compound, space group, system, functional, remark, ΔE_f [eV]
rhombohedral Al4CuNi2, R3m, "Cu_Ni× center (next to 3 Al, 3 Cu and 6 Ni), 28-atom cell, from the pure elements", PET-OMat-S (machine-learned potential), -, 0.20
WMo3, Pm-3n, "neutral Mo vacancy, 32-atom cell, W-rich", DFT-HSE06, doubtful: it includes the strain energy of another functional's geometry, 4.29
TaMo2SnS8, P-6m2, "neutral Mo vacancy, 36-atom cell, from the pure elements", SCAN+rVV10, doubtful: it includes the strain energy of another functional's geometry, 5.65
trigonal AlGaBa, P3m1, "Vac_Al× center, 54-atom cell, from the pure elements", N12, doubtful: it includes the strain energy of another functional's geometry, 1.09
Sb3Se4, -, "Vac_Sb× center (site 1 of 2) in a sheet, 28-atom cell, Sb-rich", DFT-r2SCAN, doubtful: it includes the strain energy of another functional's geometry, -1.27
tetragonal NiMoTi4, P4/mmm, "Vac_Ni× center, 24-atom cell, from the pure elements", MACE-MPA-0 (machine-learned potential), -, 1.99
orthorhombic ZnCd3O4, Cmmm, "Vac_O× center (next to 5 Cd and 1 Zn), 32-atom cell, from the pure elements", DFT-PBEsol, -, 2.85
tetragonal CoRhY2C, P4/mmm, "Vac_Co× center, 30-atom cell, from the pure elements", SevenNet-l3i5 (machine-learned potential), -, 2.25